Calculated properties

Crystal	Symmetry	Case	Method	Remark	Result
InBi2	P6/mmm	under uniaxial strain of +1.6% in the [1-100] direction	optB88-vdW	-	calculated band gap 0.00 eV
Ag5Cu3	P2/m	+0.8% biaxial strain in the (001) plane	EAM (force field)	-	energy relative to the unstrained cell 0.732 meV/atom; mean in-plane stress, positive in tension 0.931 GPa
Cu2Au3Sn	Cmmm	-	BEEF-vdW	-	formation energy 0.00 eV per atom
strontium nickel niobate	P-3m1	-	r2SCAN meta-GGA	doubtful	hole mass (harmonic mean over directions) 1.027 m_e